A dilute O solute in ScZrC in Pmmn was studied in r²SCAN, where its heat of solution of oxygen on the carbon sublattice equals -5.99 eV, its heat of solution of oxygen on the carbon sublattice at the solubility limit equals 0.86 eV and its misfit volume of substitutional oxygen on the carbon sublattice equals -4.1 Å³.